3C-CSi in F-43m, B at an interstitial site, charge +3, no free-carrier scattering; PBEsol (partly with r²SCAN force constants) + T-matrix and Boltzmann transport (remark: the same calculation in r2SCAN missed its lab check on dopants that give free carriers; the defect's scattering is probably a little low; may not be converged in the phonon mesh); κph (T = 300 K, n_def = 1 × 10¹⁷ cm⁻³) 482 W/m-K; κ_lat(300 K) at a defect concentration of 1×10¹⁸ cm⁻³ 478 W/m-K; lattice thermal conductivity at 300 K for a defect concentration of 1 × 10¹⁹ cm⁻³ 444 W/m-K; lattice contribution to the thermal conductivity at 300 K with 1 × 10²⁰ defects per cm³ 326 W/m-K; lattice part of the thermal conductivity at 300 K with 1 × 10²¹ defects per cm³ 189 W/m-K